DFT results

## Zr3GeO8 (Pmmm)
DFT-PBEsol results
hole effective mass (harmonic mean over directions): 1.940 m_0

## Pb3ZrTi2O9 (Cm)
HSEsol results
computed band gap: 3.30 eV